Simulation summary

K2AgGaAs2 [Ibam] by r²SCAN+rVV10 -> shear modulus 17 GPa, Young's modulus 43 GPa
ordered SnSb0.5As1.5 [Immm] by DFT (LDA) -> shear modulus 37 GPa, Young's modulus 97 GPa
Tl2CdGeTe4 [I-42m] by DFT-r2SCAN -> shear modulus 11 GPa, Young's modulus 29 GPa
NbWTc2 [Fm-3m] by DFT-r2SCAN -> shear modulus 127 GPa, Young's modulus 333 GPa
DyFeB4 [Pbam] by DFT-r2SCAN -> shear modulus 192 GPa, Young's modulus 437 GPa
LiMgV4N6 [P6322] by DFT-r2SCAN -> shear modulus 192 GPa, Young's modulus 465 GPa
YBiTe3 [R-3m] by r²SCAN+rVV10 -> shear modulus 16 GPa, Young's modulus 41 GPa
Y2Cu3O6 [C2/m] by r²SCAN+U -> shear modulus 51 GPa, Young's modulus 136 GPa
Cu3VO6 [Cmc21] by r²SCAN+U -> shear modulus 32 GPa, Young's modulus 82 GPa
K2NiO3 [Cmcm] by r²SCAN+U -> shear modulus 17 GPa, Young's modulus 46 GPa
elpasolite K2LiAlH6 by r²SCAN+rVV10 -> shear modulus 28 GPa, Young's modulus 66 GPa
La4B6O15 [C2/c] by DFT-r2SCAN -> shear modulus 74 GPa, Young's modulus 193 GPa
Mg4Pd3Cu [Im-3m] by DFT-r2SCAN -> shear modulus 32 GPa, Young's modulus 86 GPa
Cu2MgTiO4 [P2/m] by r²SCAN+U -> shear modulus 58 GPa, Young's modulus 154 GPa
Hf2Ti4Os5Hg [P4/mmm] by DFT-PBEsol -> shear modulus 95 GPa, Young's modulus 246 GPa
CoFe3(PO4)4 [Pm] by r²SCAN+U -> shear modulus 53 GPa, Young's modulus 124 GPa